- V<sub>3</sub>Si/diamond(100) metal-semiconductor junction: DFT-r2SCAN interfacial energy γ 3.70 J m⁻²
- Cr3Si on Si(111), with segregated Pd: DFT-r2SCAN interfacial energy γ 1.15 J m⁻²
- Mo3Os on InAlAs2(110): DFT-r2SCAN interfacial energy γ 1.25 J m⁻²
- VSn2 on InGaP2(110): DFT-r2SCAN interfacial energy γ 0.82 J m⁻²
- TiGe<sub>2</sub>/BP(001) metal-semiconductor junction: DFT-r2SCAN interfacial energy γ 1.20 J m⁻²
- Zr<sub>3</sub>In/diamond(111) metal-semiconductor junction: DFT-r2SCAN interfacial energy γ 1.00 J m⁻²
- ZrPt<sub>3</sub>/AlAs(110) metal-semiconductor junction: DFT-r2SCAN interfacial energy γ 0.70 J m⁻²
- Cr/Ga<sub>2</sub>AsP(110) metal-semiconductor junction: DFT-r2SCAN interfacial energy γ 1.58 J m⁻²
- TaPt<sub>3</sub>/c-BN(001) metal-semiconductor junction: DFT-r2SCAN interfacial energy γ 4.40 J m⁻²
- Pt on AlSb(001): DFT-r2SCAN interfacial energy γ -2.98 J m⁻²
- Ag<sub>3</sub>Sb/ZnO(10-10) metal-semiconductor junction: DFT-r2SCAN interfacial energy γ 1.13 J m⁻²
- Ti<sub>2</sub>N/InAlAs<sub>2</sub>(001) metal-semiconductor junction: DFT-r2SCAN interfacial energy γ 0.51 J m⁻²